Simulation summary

When the reaction Ge-H* + Zr(NMe2)4 → Ge-NMe2* + ZrH(NMe2)3 (ligand's swap with surface hydrogen) on H-terminated Ge(100)-(2×1) with one H per dimer atom (surface supercell of 1.28 nm²) is calculated with transition-state theory on HSE06-D3(BJ)//r2SCAN+rVV10 (remark: not checked against measurements; the products lie above the transition state), the log10 k (s⁻¹) for barrier crossing from the adsorbed state, 100 °C is 1.7, the log10 k (s⁻¹) for barrier crossing from the adsorbed state, 200 °C is 3.8, the log10 k (s⁻¹) for barrier crossing from the adsorbed state, 300 °C is 5.1 and the log10 k (s⁻¹) for barrier crossing from the adsorbed state, 400 °C is 6.1. We ran r2SCAN+rVV10 on initially bare Au(111), after adsorbing 4.6 F per nm² (0.87 nm² cell) and found that its mean QTAIM (Bader) atomic charge in the starting surface, surface Au subsequently bonded to 1 added F is -0.03 e, its avg. Bader partial charge, surface Au carrying 1 added F, after modification is 0.17 e, its avg. Au-Au back bond length, surface before modification, intact bonds, surface Au with 1 added F is 2.907 Å and its post-modification average Au–Au back-bond distance (unbroken bonds) at surface Au sites with 1 added F is 2.897 Å. When the loss of one H atom from adsorbed HCOOH to the Ru(10-15) surface, leaving COOH* and H*, at a C2H5 precoverage of 5.9 per nm² (A = 1.35 nm²) is calculated with rev-vdW-DF2 (remark: this method missed its lab check on clean surfaces' barriers; the layer has a lower arrangement that the search missed; the search may have missed a lower arrangement of the layer; any barrier to entering the layer is left out), the energy of the activated complex relative to the reactant in the gas phase is 0.22 eV. When Ar diffusion along the Rh(111)/Ti-terminated TiN(111) coincidence interface (16:13 surface unit cells, twist angle 13.9°, in-plane strain in TiN of -0.4% and -0.4%) is calculated with r2SCAN (remark: this method missed its lab check; an idealized interface), the excess energy of Ar on a substitutional site over the most favorable Ar configuration there is 0.00 eV and the relative stability of the Ar_Rh–V_Rh pair (energy above the most stable Ar state there) is 0.23 eV. We ran RPBE//r2SCAN+rVV10 on the reaction N-Ta(NtBu)(NEt2)2* + NH2 → N-Ta(NtBu)(NEt2)(NEtCHMe)* + NH3 (hydrogen abstraction by a radical; following N-H* + Ta(NtBu)(NEt2)3 → N-Ta(NtBu)(NEt2)2* + HNEt2; the grafted Ta is bonded to one N of the surface) on TaN(0001) (θ phase), NH-terminated with every next-layer N site filled by NH (surface supercell of 0.89 nm²) (remark: not checked against measurements; a structure isn't fully relaxed; its electronic state is in doubt) and found that its ΔETS with reactants at infinite separation as reference is -0.04 eV. We ran r2SCAN on an O atom (bonded to 3 Ga; 2.83 Å from the defect) at an O vacancy holding one H (charge +1; as H on metal; the missing O was bonded to 3 Ga; nearest metals Ga at 1.8 Å, Ga at 2.2 Å, Ga at 2.3 Å, Ga at 3.1 Å and Ga at 3.6 Å) in a-Ga2O3 (remark: not checked against measurements; a learned potential made the glass; without the cell's charged background, about 0.2 eV higher per unit of positive charge; with the core hole its sign may differ) and found that its initial-state oxygen 1s core-electron binding energy minus its mean value in the film without defects is -0.14 eV and its defect-induced initial-state shift in the O 1s binding energy of the same atom is 0.01 eV. When an In atom (bonded to 6 O; 3.71 Å from the defect) at interstitial H (charge -1; as a hydroxyl; nearest metals Zn at 2.2 Å, In at 2.4 Å, Zn at 2.4 Å, Zn at 2.7 Å and Zn at 3.0 Å) in In-Ga-Zn oxide (amorphous, 1:1:2 metal atomic ratio) is calculated with r2SCAN (remark: not checked against measurements; a learned potential made the glass; it may ionize in a larger cell; metals trap two of the electrons, and in HSE06 such forms are almost never as stable as charge +1; without the cell's charged background, about 0.2 eV higher per unit of positive charge; with the core hole its sign may differ), the initial-state indium 1s core-electron binding energy minus its mean value in the film without defects is -0.56 eV and the defect-induced initial-state shift in the In 1s binding energy of the same atom is -0.14 eV. When Si diffusing along the Σ7 (321) grain boundary with symmetric tilt about [-111] in face-centred cubic Rh is calculated with r2SCAN (remark: this method missed its lab check; may depend on the cell's width), the barrier to silicon migration by an interstitial or interstitialcy mechanism along [-111] is 2.11 eV. We ran r2SCAN on NiSi2 (Fm-3m) (fluorite-type structure, in tension along [111], other stresses relaxed) and found that its transverse strain perpendicular to the loading direction and to [1-10] at 15% tensile strain is -3.5 %, its transverse strain perpendicular to the loading direction and to [1-10] at 17.5% tensile strain is -4.0 %, its transverse strain perpendicular to the loading direction and to [1-10] at 20% tensile strain is -4.4 %, its transverse strain perpendicular to the loading direction and to [1-10] at 22.5% tensile strain is -4.9 % and its transverse strain perpendicular to the loading direction and to [1-10] at 25% tensile strain is -5.3 %. When a Ga atom (neighbours O at 1.79, 1.84, 1.84 and 1.89 Å; nearest metal Ga at 3.00 Å; 3.64 Å from the defect) at an O vacancy (charge +2; the missing O was bonded to 1 Ga and 3 Zn; nearest metals Zn at 1.7 Å, Ga at 2.3 Å, Ga at 2.6 Å, Zn at 2.8 Å and Zn at 2.8 Å) in In-Ga-Zn oxide (amorphous, 1:3:6 metal atomic ratio) is calculated with r2SCAN (remark: not checked against measurements; a learned potential made the glass; includes a lasting rearrangement of the glass; without the cell's charged background, about 0.2 eV higher per unit of positive charge; with the core hole its sign may differ), the initial-state gallium 1s core-electron binding energy minus its mean value in the film without defects is -0.20 eV and the defect-induced initial-state shift in the Ga 1s binding energy of the same atom is -0.36 eV. We ran PBEsol on the band of the O-H stretch of hydrogen-bonded OH bonded to two Hf (the 3rd highest in wavenumber of 3 such; one mode per cell) at the reacting site after the step O-H* + TaCl5 → O-TaCl4* + HCl on hydroxylated (-111) surface of monoclinic HfO2 with 2.3 terminal OH/nm² and 2.3 bridging OH/nm² (simulation cell of 1.3 nm²) (remark: not checked against measurements; the product may have lower forms; rough, from few k-points) and found that its in-plane infrared intensity Ix + Iy per cell is 2800 km/mol. We ran ωB97M-V//r2SCAN+rVV10 on the reaction Zr(CO)2* + 4 F* → ZrF4(CO)2(g) at the added Zr atom (originally bonded to 6 F) on (100) surface of β-ZrF4 with one ZrF4 unit added (cell area 1.54 nm²) (remark: not checked against measurements) and found that its energy change on desorption of the etch product is 2.30 eV.